First-principles data

We ran DFT (LDA) on InSc$_3$N$_4$ [Pm$\bar{3}$m] (biaxially strained by +2% in the (001) plane) and found that its E$_{strain}$ is 11.52 meV atom⁻¹ and its average in-plane stress (tensile positive) is 7.783 GPa.

We ran DFT-r2SCAN on In$_4$Ga$_3$As$_4$Sb$_3$ [R3m] (biaxially strained by -2% in the (0001) plane) and found that its E$_{strain}$ is 9.142 meV atom⁻¹ and its average in-plane stress (tensile positive) is -2.628 GPa.

When Zr$_2$TiV$_2$N$_5$ [R3m] (+1.5% uniaxial deformation along [0001]) is calculated with PET-OMat-S (machine-learned potential), the E$_{strain}$ is 1.836 meV atom⁻¹ and the uniaxial stress (tension positive) is 3.777 GPa.

When Cu$_4$RbFr$_3$ [Pmmm] (biaxially strained by -0.5% in the (001) plane) is calculated with r2SCAN+rVV10+SOC, the E$_{strain}$ is 0.160 meV atom⁻¹ and the average in-plane stress (tensile positive) is -0.134 GPa.

We ran DFT-PBEsol on AgInSe2 [P42/m] (+0.5% uniaxial strain along [100]) and found that its E$_{strain}$ is 0.013 meV atom⁻¹ and its uniaxial stress (tension positive) is 0.041 GPa.

When cubic titanium(IV) sulfide [Fd$\bar{3}$m] (biaxially strained by -1% in the (110) plane) is calculated with DFT-PBEsol, the E$_{strain}$ is 1.598 meV atom⁻¹ and the average in-plane stress (tensile positive) is -1.172 GPa.

When AlGaCo [P4$_2$/mmc] (+3% uniaxial deformation along [001]) is calculated with MACE-MPA-0 (machine-learned potential), the E$_{strain}$ is 9.924 meV atom⁻¹ and the uniaxial stress (tension positive) is 6.862 GPa.

When V$_3$GeN [Cmcm] (ε$_{biax}$ = +3.6% in the (001) plane, all other strains zero) is calculated with CHGNet 0.3.0 (machine-learned potential), the E$_{strain}$ is 27.35 meV atom⁻¹ and the average in-plane stress (tensile positive) is 9.587 GPa.

When BaPtGe [P213] (-1% biaxial strain in the (001) plane) is calculated with PET-OMat-S (machine-learned potential), the E$_{strain}$ is 1.033 meV atom⁻¹ and the average in-plane stress (tensile positive) is -0.593 GPa.

We ran DFT-PBEsol on Hf$_4$Y$_3$LaO$_{14}$ [R$\bar{3}$m] (biaxially strained by -1% in the (0001) plane) and found that its E$_{strain}$ is 3.109 meV atom⁻¹ and its average in-plane stress (tensile positive) is -3.642 GPa.

When Hg2Mg5S4Se3 [R3m] (+3% biaxial strain in the (11-20) plane) is calculated with DFT-PBEsol, the E$_{strain}$ is 10.43 meV atom⁻¹ and the average in-plane stress (tensile positive) is 2.330 GPa.

When ZnCd$_2$S$_2$Te [P3m1] (-0.75% uniaxial deformation along [1$\bar{1}$00]) is calculated with DFT-PBEsol, the E$_{strain}$ is 0.200 meV atom⁻¹ and the uniaxial stress (tension positive) is -0.311 GPa.